Calculations on the reaction MoO2Cl2 → MoO2Cl2* (between the inhibitors) at a full inhibitor layer of CF3C2H4SH (bound by CF3C2H4SH → C3H4SF3* + ½ H2; 5.9 per nm²) on bare molybdenum(110) (1.54 nm² periodic slab model) with optB88-vdW//r2SCAN+rVV10 (remark: not checked against measurements; other bonds change too; the inhibitors move aside, over an unknown barrier) yield a reaction energy with the products still adsorbed, referenced to the separated reactants of -1.88 eV.